Calculated properties

Formula; Case; Theory; Remark; Surface energy σ [J/m2]; experimental value
fcc Pd(111); 4.5-Å-thick slab; PW91; doubtful: it includes the strain energy of another functional's geometry; 1.29; Pd (fcc, Fm-3m): mean surface energy = 2.1 J/m²